## hydroxylated (0001) surface of α-quartz SiO2 with 9.7 geminal Si-OH groups per nm², etch step (*O)2SiF2 + HCl(g) + NH3(g) → (*O)SiClF2 + *OH + NH3(g) (HCl breaking the Si-O back bond, with NH3 as the proton's relay), 1.44 nm² supercell
r2SCAN+rVV10 results
remark: the saddle covers only a later part of the step; charges from the smooth valence density
Bader charge of the reacting O atom at the transition state: -1.53 e
Bader charge of the reacting Si atom at the transition state: 3.21 e
Bader charge of the reacting Cl atom at the transition state: -0.73 e
Bader charge of the reacting N atom at the transition state: -1.29 e